Computed values

Hf2ZrPbS4Te4, freestanding sheet; PET-OMAD-S (machine-learned potential); mixing enthalpy ΔH_mix with respect to HfZrS2Te2 and HfPbS2Te2 in the same 2D structure -4.671 meV atom⁻¹